DFT results

Q: What does DFT-r2SCAN give for Ba5 Sn2 (space group C2/c)?
A: The electrons per atom (filled shells, Ba 5p) is 6.0, the band centre from the Fermi level (filled shells, Ba 5p) is -14.71 eV, the electrons per atom (filled shells, Sn 5s) is 1.8, the band centre from the Fermi level (filled shells, Sn 5s) is -6.79 eV, the electrons per atom (filled shells, Sn 5p) is 4.4 and the band centre from the Fermi level (filled shells, Sn 5p) is -1.41 eV.

Task: estimate the DFT-r2SCAN result for Zr2Si (space group Pnma).
Answer: electrons per atom (filled shells, Zr 4d) 3.1, band centre from the Fermi level (filled shells, Zr 4d) -1.58 eV, electrons per atom (filled shells, Si 3p) 3.1 and band centre from the Fermi level (filled shells, Si 3p) -2.61 eV